| formula | system | method | remark | reaction barrier referenced to the separately adsorbed reactants [eV] |
|---|---|---|---|---|
| reaction Rh(EtCp)(chd)* + H* → Rh(chd)* + EtCpH* on Rh(100) | EtCpH: 1-ethylcyclopentadiene, chd: 1,3-cyclohexadiene | RPBE//rev-vdW-DF2 | the path may rise further; only an estimate, as no saddle converged | 0.25 |